Computed values

TaNbTiCN2 [#6], (1,1) superlattice
functional: GGA-PBEsol
ΔEf: -1.01 eV per atom